First-principles data

Task: estimate the PBEsol result for ThRh4B4 (P42/nmc).
Answer: cell volume per atom 11.8 Å3/atom

Task: estimate the r2SCAN+rVV10 result for AlAsO3 (R-3).
Answer: cell volume per atom 12.3 Å3/atom

Task: estimate the r2SCAN result for Nb15VN20 (Cm).
Answer: cell volume per atom 11.2 Å3/atom

Task: estimate the r2SCAN result for YZrNi2 (P21/m).
Answer: cell volume per atom 18.2 Å3/atom